First-principles data

Fe6CoNi5Pt2 in Amm2 / DFT-PBEsol / average nearest-neighbor distance around Ni (CN = 8) 2.453 angstrom